The (1 1 0) facet of NbPd (P4/mmm, No. 123) (11.8 Å film) was studied in HSE06 (remark: doubtful: it includes the strain energy of another functional's geometry), where its E_surf equals 2.27 J m-2.
Within SOGGA, the (001) surface of Sr2Sn (Pnma) (15.0 Å film) (remark: doubtful: it includes the strain energy of another functional's geometry) is found to have an E_surf of 0.59 J m-2.
The (112̄0) facet of beta-SrCN₂ (5.9 Å film) was studied in r²SCAN+rVV10, where its E_surf equals 0.77 J m-2.
Within r²SCAN+rVV10, the (112̄0) facet of NiSiP₂ (P3m1, No. 156) (8.6 Å film) is found to have an E_surf of 1.17 J m-2.
The (0 1 0) facet of ordered Ga₀.₂₅Al₀.₇₅P₀.₅Sb₀.₅ (Cm, No. 8) (4.1 Å film) was studied in SevenNet-l3i5+D3(BJ) (machine-learned potential), where its E_surf equals 0.71 J m-2.
The (11-20) surface of ZrTiPt2Si2 (R3m) (6.3 Å film) was studied in PET-MAD-S 1.6 (machine-learned potential), where its E_surf equals 2.07 J m-2.
Within vdW-DF2, the (1 1 0) facet of Sr₂IrGe (Amm2, No. 38) (9.5 Å film) (remark: doubtful: it includes the strain energy of another functional's geometry) is found to have an E_surf of 0.60 J m-2.
Within HSE12, the (110) surface of Zr5In3 (Fmmm) (10.2 Å film) (remark: doubtful: it includes the strain energy of another functional's geometry) is found to have an E_surf of 1.52 J m-2.
Within MEAM (force field), the (0 1 0) facet of MnFe₂Co₈Ni (Cmm2, No. 35) (10.5 Å film) is found to have an E_surf of 2.13 J m-2.
Within PET-OMAD-S (machine-learned potential), the (11-20) surface of Ga3AlPAs3 (P3m1) (7.9 Å film) is found to have an E_surf of 0.65 J m-2.
The (0 1 0) facet of Nb₃WMo₆ (P2₁/m, No. 11) (6.7 Å film) was studied in HSE12s (remark: doubtful: it includes the strain energy of another functional's geometry), where its E_surf equals 3.31 J m-2.
Within PET-OMAD-S (machine-learned potential), the (112̄0) facet of ordered Sc₀.₄In₀.₆N (R3m, No. 160) (7.0 Å film) is found to have an E_surf of 1.47 J m-2.
The (1 0 0) facet of Sc₅SbSe₅ (C2/m, No. 12) (11.5 Å film) was studied in TM (remark: doubtful: it includes the strain energy of another functional's geometry), where its E_surf equals 1.44 J m-2.
The (0 1 0) facet of Rh₆CuAl₅ (Cmmm, No. 65) (18.8 Å film) was studied in HSE06 (remark: doubtful: it includes the strain energy of another functional's geometry), where its E_surf equals 2.35 J m-2.
The (112̄0) facet of Sc₄PtNi₃ (R3̄m, No. 166) (8.9 Å film) was studied in r²SCAN+rVV10 (remark: doubtful: it includes the strain energy of another functional's geometry), where its E_surf equals 1.58 J m-2.
Within r2SCAN, the (1 0 0) facet of ordered Ni₂Ge₀.₅Si₀.₅ (Pmn2₁, No. 31) (7.5 Å film) (remark: doubtful: it includes the strain energy of another functional's geometry) is found to have an E_surf of 1.87 J m-2.